crystal & space group & system & method & result \\
\hline
PtPd2In & P4/mmm, No. 123 & point defect Au_Pd, 6.25% Au doping & r2SCAN & a-axis length 4.031 Å; c-axis length 3.987 Å; ⟨d⟩ from the doped site to its 12 NNs 2.857 Å; relative change in volume per atom 0.511 % \\
W5MoN6 & P3m1 & Ta substituting for W (site 5 of 5), 1 in 20 & r2SCAN & a-axis length 2.917 Å; c-axis length 19.11 Å; ⟨d⟩ from the doped site to its 4 NNs 2.078 Å; relative change in volume per atom 0.466 % \\
MnAu12Ag3 & P4/mmm, No. 123 & point defect Cu_Ag (site 1 of 2), substitution level 1/6 & PBEsol & a-axis length 4.095 Å; c-axis length 15.86 Å; ⟨d⟩ from the doped site to its 12 NNs 2.832 Å; relative change in volume per atom -0.856 % \\
ZrP (zirconium monophosphide) & R3m, No. 160 & point defect As_P (site 2 of 2), substitution level 1/14 & r2SCAN & a-axis length 3.687 Å; c-axis length 19.21 Å; ⟨d⟩ from the doped site to its 6 NNs 2.654 Å; relative change in volume per atom 0.747 % \\
Ti4Pt4Ge3Si & R3m, No. 160 & point defect Cu_Pt (site 4 of 4), substitution level 1/12 & r2SCAN & a-axis length 4.180 Å; c-axis length 40.98 Å; ⟨d⟩ from the doped site to its 8 NNs 2.511 Å; relative change in volume per atom -0.737 % \\
Sr2SnO4 (strontium orthostannate) & Cmce, No. 64 & - & HSE06 & a-axis length 5.715 Å; cell length b 12.47 Å; c-axis length 5.816 Å; ρ 5.734 g/cm3; average nearest-neighbor distance 2.152 Å; shortest nearest-neighbor distance 2.049 Å \\
CrRu3 & P-6m2, No. 187 & - & r2SCAN & a-axis length 2.678 Å; c-axis length 8.414 Å \\
Zr3NbC2N2 & P-6m2, No. 187 & point defect W_Nb, substitution level 1/4 & r2SCAN & a-axis length 3.183 Å; c-axis length 10.92 Å; ⟨d⟩ from the doped site to its 6 NNs 2.213 Å; relative change in volume per atom -0.765 % \\
TiSi4TaC6 & P3m1, No. 156 & - & r2SCAN & a-axis length 3.160 Å; c-axis length 15.87 Å \\
Y2Pd2Al & P4/mbm, No. 127 & - & r2SCAN & a-axis length 7.482 Å; c-axis length 3.773 Å \\
Ti4Ga2AlGe5 & C2 & Hf substituting for Ti (12-fold site), 1 in 16 & r2SCAN & a-axis length 5.243 Å; cell length b 5.243 Å; c-axis length 14.24 Å; ⟨d⟩ from the doped site to its 12 NNs 2.942 Å; relative change in volume per atom 0.724 % \\
Pt6Ni5Si & C2/m, No. 12 & point defect Ag_Ni (site 3 of 3), substitution level 1/15 & r2SCAN & a-axis length 3.895 Å; cell length b 11.70 Å; c-axis length 7.051 Å; ⟨d⟩ from the doped site to its 12 NNs 2.730 Å \\
Ba2UCoO6 & Fm-3m, No. 225 & point defect W_U, substitution level 1/4 & PBEsol & a-axis length 8.213 Å; ⟨d⟩ from the doped site to its 6 NNs 1.937 Å; relative change in volume per atom -1.996 % \\
CaW2B6 & Immm, No. 71 & - & r2SCAN & a-axis length 3.091 Å; cell length b 7.108 Å; c-axis length 8.512 Å \\
MgCrPd6 & Pmmm & - & r2SCAN & a-axis length 3.912 Å; cell length b 3.915 Å; c-axis length 7.811 Å \\
Pb4Sn3S4Se3 & Cm, No. 8 & point defect Cl_S (site 3 of 4), substitution level 1/12 & PBEsol & a-axis length 7.262 Å; cell length b 4.151 Å; c-axis length 24.40 Å; ⟨d⟩ from the doped site to its 6 NNs 3.100 Å; relative change in volume per atom 0.670 % \\
AlB2P3 & P3m1, No. 156 & point defect Si_B (site 4 of 4), 25% Si doping & r2SCAN & a-axis length 3.443 Å; c-axis length 17.96 Å; ⟨d⟩ from the doped site to its 4 NNs 2.234 Å; relative change in volume per atom 6.872 % \\
α-Ga4GeO8 & C2/m, No. 12 & point defect Pb_Ga (6-fold site), substitution level 1/8 & r2SCAN & a-axis length 12.56 Å; cell length b 3.068 Å; c-axis length 9.585 Å; ⟨d⟩ from the doped site to its 6 NNs 2.257 Å; relative change in volume per atom 6.550 % \\
Nb6IrSn & Pm-3, No. 200 & point defect Zn_Sn, substitution level 1/4 & r2SCAN & a-axis length 5.200 Å; ⟨d⟩ from the doped site to its 12 NNs 2.886 Å; relative change in volume per atom -1.065 % \\
Hf3SSe3Te2 & P3m1, No. 156 & point defect Cl_S, substitution level 1/4 & r2SCAN+D3(BJ) & a-axis length 3.793 Å; c-axis length 19.18 Å; ⟨d⟩ from the doped site to its 3 NNs 2.715 Å; relative change in volume per atom 0.143 % \\
Ca2La2Ir & P2/m, No. 10 & - & r2SCAN & a-axis length 5.610 Å; cell length b 5.610 Å; c-axis length 5.885 Å \\
LiInP2O7 & P21 & Zn substituting for In, 1 in 4 & r2SCAN & a-axis length 4.876 Å; cell length b 8.404 Å; c-axis length 7.105 Å; ⟨d⟩ from the doped site to its 6 NNs 2.071 Å; relative change in volume per atom -1.405 % \\
MgZnSiO4 & C2/m, No. 12 & point defect Ge_Si, substitution level 1/4 & r2SCAN & a-axis length 10.35 Å; cell length b 5.960 Å; c-axis length 4.861 Å; ⟨d⟩ from the doped site to its 4 NNs 1.766 Å; relative change in volume per atom 1.303 % \\
ScCu4In3O8 & P2/m & P substituting for O (site 2 of 4), 1 in 16 & r2SCAN & a-axis length 5.708 Å; cell length b 3.311 Å; c-axis length 11.50 Å; d_avg (doped site to nearest atom) 2.145 Å; relative change in volume per atom 0.652 % \\
MgWPt2 & P4/mmm, No. 123 & - & r2SCAN & a-axis length 2.804 Å; c-axis length 7.863 Å \\
Fe14ZnGe & Cmmm & - & r2SCAN & a-axis length 5.956 Å; cell length b 8.019 Å; c-axis length 8.009 Å \\
A15 Nb3Au & - & point defect Zn_Nb, substitution level 1/24 & r2SCAN & a-axis length 5.209 Å; ⟨d⟩ from the doped site to its 14 NNs 3.018 Å; relative change in volume per atom -0.466 % \\
WMo3Se8 & P-6m2 & - & r2SCAN+D3(BJ) & a-axis length 3.301 Å; c-axis length 26.04 Å \\
Ag2TiF6 (silver hexafluorotitanate) & P-31m, No. 162 & point defect Zn_Ag, substitution level 1/6 & r2SCAN & a-axis length 5.462 Å; c-axis length 4.578 Å; ⟨d⟩ from the doped site to its 6 NNs 2.068 Å; relative change in volume per atom -8.807 % \\
LiC2HO2 & P-1, No. 2 & point defect N_O (site 2 of 2), substitution level 1/16 & r2SCAN & a-axis length 3.342 Å; cell length b 4.968 Å; c-axis length 7.459 Å; d_avg (doped site to nearest atom) 1.301 Å; relative change in volume per atom 1.288 % \\
2H-WTe2 & P63/mmc & Sn substituting for Te, 1 in 16 & r2SCAN+rVV10 & a-axis length 3.515 Å; c-axis length 14.32 Å; ⟨d⟩ from the doped site to its 3 NNs 2.893 Å; relative change in volume per atom -0.539 % \\
Ru5Pt & P-6m2 & - & r2SCAN & a-axis length 2.715 Å; c-axis length 12.98 Å; ρ 14.04 g/cm3; average nearest-neighbor distance 2.623 Å; shortest nearest-neighbor distance 2.592 Å \\